DFT results

| Crystal | Case | Method | Remark | log₁₀ of the net reaction rate per surface site (s⁻¹) at 150 °C, side reactions ignored | log₁₀ of the net reaction rate per surface site (s⁻¹) at 250 °C, side reactions ignored | log₁₀ of the net reaction rate per surface site (s⁻¹) at 350 °C, side reactions ignored | log₁₀ of the net reaction rate per surface site (s⁻¹) at 450 °C, side reactions ignored |
|---|---|---|---|---|---|---|---|
| OCH$_{3}$-terminated α-cristobalite SiO$_{2}$(101) (4.9 OCH$_{3}$/nm²) | reaction aniline → C6H6N(CH3)* + H* (in which the surface's O-C bond parts, with what it took from the surface in brackets), 1.63 nm² periodic slab, gas held at 10 Pa | transition-state theory on r2SCAN+rVV10 | this method missed its lab check on sticking probabilities; a product has no bond to the surface, and might desorb; with estimated vibrations | -28.2 | -23.3 | -19.9 | -17.4 |